Calculated properties

Task: estimate the TASK result for monoclinic ordered GdTa$_{0.5}$Nb$_{0.5}$O$_4$ (P2).
Answer: largest on-site spin moment 6.749 Bohr magnetons

Task: estimate the MS2 result for tetragonal MnCuGa$_2$ (P4/mmm).
Answer: mean density of states in a window of roughly ±0.2 eV centred on E$_F$ 0.335 states/eV per atom, average Fermi velocity 5.833 10⁵ m/s, spin polarization near the Fermi level 21.27 % and largest on-site spin moment 2.505 Bohr magnetons

Task: estimate the r2SCAN0 result for cubic VGaF$_3$ (Pm$\bar{3}$m) (-1% biaxial strain parallel to (001)).
Answer: largest on-site spin moment 2.418 Bohr magnetons, strain-induced change in total energy 1.746 meV/atom and mean biaxial stress (tension positive) -2.055 GPa

Task: estimate the hybrid DFT (HSE06) result for corundum-type Mg$_4$Ta$_2$O$_9$ (-1.5% biaxial strain parallel to (0001)).
Answer: calculated energy gap 6.1 eV

Task: estimate the LDA+SOC result for tetragonal Ti$_2$CoAl$_5$ (P4/mmm).
Answer: net spin moment 0.0 μ_B/atom

Task: estimate the DFT-PBEsol result for CaPdAl6 (P4/mmm).
Answer: V/N 19 Å³/atom

Q: What does DFT (r2SCAN) give for monoclinic PtAuAg$_{10}$ (Cm) (under uniaxial strain of +0.8% in the [010] direction)?
A: The mean density of states in a window of roughly ±0.4 eV centred on E$_F$ is 0.276 states/eV per atom, the strain-induced change in total energy is 0.460 meV/atom and the σ$_{uniaxial}$ (tensile > 0) is 1.095 GPa.

Q: What does DFT-PBEsol give for orthorhombic CaAu$_5$Si$_2$ (Immm) (under uniaxial strain of -0.5% in the [010] direction)?
A: The V/N is 19 Å³/atom.